DFT results

Formula	Symmetry	System	Theory	Result	lab value
CdCl2	-	sheet	PBEsol	min. optical phonon freq. at Γ (imag. as negative) 125.1 cm^-1	-
ZrSiC₂	P3m1	(0001)-plane biaxial strain: +0.8%	PBEsol	min. optical phonon freq. at Γ (imag. as negative) -28.02 cm^-1	-
In10GaSn	C2	-	MACE-MPA-0 (machine-learned potential)	min. optical phonon freq. at Γ (imag. as negative) 21.12 cm^-1	-
Cr3FeSi4	R3	-	MACE-MPA-0 (machine-learned potential)	min. optical phonon freq. at Γ (imag. as negative) 143.4 cm^-1	-
InN (indium nitride)	-	-3.6% (11-20) biaxial strain, out-of-plane dimension fixed	GFN1-xTB (tight binding)	min. optical phonon freq. at Γ (imag. as negative) 63.17 cm^-1	-
ordered Si₂.₂₅Ge₀.₇₅N₄	P1	-1.5% (100) biaxial strain, out-of-plane dimension fixed	PBE	min. optical phonon freq. at Γ (imag. as negative) 148.4 cm^-1; relative permittivity εr (electronic contribution, averaged over directions) 4.462; mean long-wavelength refractive index 2.112	-
3C-SiC	F-43m	-1.5% uniaxial strain along [001], other dimensions held	non-SCC DFTB (tight binding)	min. optical phonon freq. at Γ (imag. as negative) 802.5 cm^-1	-
RbVNiO6	Imma	-	PET-OMat-S (machine-learned potential)	min. optical phonon freq. at Γ (imag. as negative) -237.3 cm^-1	-
ZnSiN₂ (zinc silicon nitride)	R-3m	-	PET-OMat-S (machine-learned potential)	min. optical phonon freq. at Γ (imag. as negative) 85.22 cm^-1	-
InGaS3	R3c	-	PBE	min. optical phonon freq. at Γ (imag. as negative) 54.20 cm^-1	-
CsAgMoS₄	F-43m	-	PBEsol	min. optical phonon freq. at Γ (imag. as negative) -77.26 cm^-1	-
ordered Mg₀.₅Cd₀.₅Te	P4/mmm	-	PBEsol	min. optical phonon freq. at Γ (imag. as negative) 27.89 cm^-1	-
ordered AlP₀.₇₅As₀.₂₅	I-42m	+1% (001) biaxial strain, out-of-plane dimension fixed	PBEsol	min. optical phonon freq. at Γ (imag. as negative) 123.3 cm^-1; relative permittivity εr (electronic contribution, averaged over directions) 8.670; mean long-wavelength refractive index 2.945	-
alpha-cesium chloride	-	(111)-plane biaxial strain: +0.75%	PBE	min. optical phonon freq. at Γ (imag. as negative) 70.25 cm^-1; relative permittivity εr (electronic contribution, averaged over directions) 2.738	unstrained CsCl (Pm-3m): electronic permittivity = 2.62 (optical frequencies)
hcp rhodium metal	-	-	WC	min. optical phonon freq. at Γ (imag. as negative) 145.0 cm^-1	-
ZrO2	P42/nmc	-	PBE	min. optical phonon freq. at Γ (imag. as negative) 72.83 cm^-1; relative permittivity εr (electronic contribution, averaged over directions) 5.470; mean long-wavelength refractive index 2.339; birefringence (ne − no) -0.160	electronic permittivity = 4.9 (tetragonal, average over directions); ZrO2 (phase not stated): size of the birefringence = 0.07; ZrO2 (tetragonal, P42/nmc): refractive index = 2.05 (film, visible region, approximate)